First-principles data

## ε-Ti2N
TM results
electronic DOS in a window of about ±0.4 eV centered on the Fermi energy: 0.495 states/eV per atom

## Sr4Ca2SnGeTe8 (C2/m)
vdW-DF results
remark: doubtful
electron band mass: 0.26 mₑ

## YScRuAg (110) surface (P4mm), 9.3 Å film
optB88-vdW results
remark: doubtful
electronic DOS in a window of about ±0.2 eV centered on the Fermi energy: 0.731 states/eV per atom

## Y2Co5Ni5 (Pmmm)
r2SCAN results
electronic DOS in a window of about ±0.4 eV centered on the Fermi energy: 0.845 states/eV per atom
spin polarisation in the vicinity of the Fermi level: -62.97 %
largest atomic spin magnetic moment: 1.891 μ_B

## anticotunnite Mg2Si (001) surface, 8.0 Å film
HSE06 results
remark: doubtful: it includes the strain energy of another functional's geometry
surface energy γ: 0.8 J/m2

## Nb2VW (110) surface (Fm-3m), 4.5 Å film
PBEsol results
electronic DOS in a window of about ±0.2 eV centered on the Fermi energy: 1.586 states/eV per atom

## Pt4AgZn5 (P4/mmm), neutral Ag vacancy, 40-atom cell, from the pure elements
r2SCAN+SOC results
remark: doubtful: it includes the strain energy of another functional's geometry
E_form: 0.5 eV

## Ti2Cr2C3N (11-20) surface (R-3m), 4.4 Å film
HISS results
vacuum work function: 4.3 eV

## PdTl2Br2Cl4 (I4/mmm), Zn atom occupying a Tl lattice site, 1 in 8
PET-OMAD-S (machine-learned potential) results
substitutional energy: 0.8 eV

## AgCu2AsSe4 (Fmm2)
rVV10 results
electronic DOS in a window of about ±0.4 eV centered on the Fermi energy: 0.443 states/eV per atom

## CsMoTeO6 (P312), (11-20) surface, 10.7 Å film
PBEsol results
surface energy γ: 0.0 J/m2

## Yb2CdS4 (I41/amd), neutral Cd vacancy, 28-atom cell, from the pure elements
r2SCAN results
remark: doubtful
E_form: 4.1 eV

## NiAg8 (110) surface (I4/mmm), 12.0 Å film
LDA results
electronic DOS in a window of about ±0.2 eV centered on the Fermi energy: 0.327 states/eV per atom

## ZrCrAlC (11-20) surface (P-6m2), 4.6 Å film
PBEsol results
vacuum work function: 3.4 eV

## Ti4Ir7Si6 (Im-3m), Mg atom occupying a Ti lattice site, 1 in 8
r2SCAN+D3(BJ)-ATM results
electronic DOS in a window of about ±0.4 eV centered on the Fermi energy: 0.296 states/eV per atom

## Pd2In3, thin film exposing the (100) face, about 11 Å thick, with Sn for the outermost In
PBEsol results
remark: doubtful
electronic DOS in a window of about ±0.2 eV centered on the Fermi energy: 0.301 states/eV per atom

## Ru2PtCuAl2 (Cmmm), (100) surface, 8.3 Å film
mBEEF results
vacuum work function: 4.9 eV

## AgCuNiSn (Ama2), Pd atom occupying a Cu lattice site, 1 in 8
vdW-DF-cx results
electronic DOS in a window of about ±0.4 eV centered on the Fermi energy: 0.450 states/eV per atom

## Cs2AuCuSeS (P1)
HSE06 results
unit-cell parameter a: 5.447 Å
unit-cell edge length b: 5.443 Å
cell parameter along the c axis: 8.174 Å
density: 4.632 g/cm³
average nearest-neighbor distance: 2.687 Å
mean S–neighbor distance (2 nearest neighbors): 2.250 Å

## Ti2TaCu6 (10-10) surface (P6/mmm), 12.6 Å film
PET-MAD-S 1.6 (machine-learned potential) results
surface energy γ: 2.1 J/m2

## CdGa2HfO6 (11-20) surface (P-3m1), 3.4 Å film
r2SCAN results
surface energy γ: 0.7 J/m2

## RbKAuAs (Ama2)
vdW-DF3-opt1 results
computed lowest direct bandgap: 1.007 eV

## Ra2LaOsO6 (110) surface (Fm-3m), 6.1 Å film
HSEsol results
remark: not the ground state; doubtful: this k-mesh is coarse for a metal
conduction band minimum below the vacuum level: 2.3 eV

## In2Al3P3As2 (Imm2), (010) surface, 8.1 Å film
LDA results
conduction band minimum below the vacuum level: 4.3 eV

## PtCu4 (I4/m)
r2SCAN+SOC results
ΔE_f: -0.1 eV/atom

## CsSrBiBr6 (P312)
r2SCAN results
average volume per atom: 45 Å³/atom

## BaCu2GaS4 (I-42m)
r2SCAN+SOC results
electronic DOS in a window of about ±0.4 eV centered on the Fermi energy: 0.417 states/eV per atom

## Cd4SnSe5 (I4/mmm), (100) surface, 6.0 Å film
HSE06 results
vacuum work function: 4.5 eV

## Au2GaSn2 (Cmc2_1)
PBEsol results
ΔE_f: -0.1 eV/atom

## MgZn2S3 (I-4m2), neutral Zn-on-Mg antisite, 30-atom cell, from the pure elements
LDA results
remark: doubtful: it includes the strain energy of another functional's geometry
E_form: 1.4 eV

## MgTiCu4In2 (P4/mmm), Sc atom occupying a Ti lattice site, 1 in 4
AM05 results
remark: doubtful: it includes the strain energy of another functional's geometry
substitutional energy: -0.7 eV

## CaWO4 (C2/c)
HSE06 results
computed max. energy gap near E_F: 5.704 eV
computed highest occupied to lowest unoccupied eigenvalue gap: 5.704 eV